wurtzite AlN, Ca_Al-Mg_Al, charge -1, spin 1/2, about Cs symmetry, nucleus: Al with 4 N at 1.86 to 1.89 Å, 1.86 Å from the atom with the most spin, mean of 2 alike by HSE06 -> ²⁷Al nuclear quadrupole coupling constant (NQCC) -4.13 MHz, EFG asymmetry (Vxx − Vyy)/Vzz 0.76, Voronoi atomic spin population ρ -0.002 electrons, s-projected spin magnetization within the atom's PAW sphere -0.003 electrons, l = 1 component of the spin population in the atom's PAW sphere -0.006 electrons, Nd↑ − Nd↓ in the atom's PAW sphere 0.004 electrons